DFT results

DFT-r2SCAN run on Rh3Ir5Sb8Se6S2 in R3 finished: mean atomic volume = 19.8 Å^3/atom
DFT-r2SCAN run on SnGa2ZnIr2RuGe(100) surface in Pnn2 finished: surface energy γ = 1.76 J/m^2